[G0W0 from HSE06 with spin-orbit coupling] AgPbBiF8 in No. 82, start: HSE06: theoretical band gap = 3.53 eV
[r²SCAN] CsSrI3 in No. 221: total magnetic moment per atom = 0.00 Bohr magnetons per atom
[HSE06] AgGaS2 in C222: theoretical smallest valence-to-conduction band separation at the same k-point = 2.05 eV [experiment: AgGaS2 (I-42d): band gap 2.56 eV]
[r2SCAN, of the electrons alone, at long wavelengths] BaCuScTe3 in No. 63: optical birefringence = 0.361, real part of the refractive index = 3.100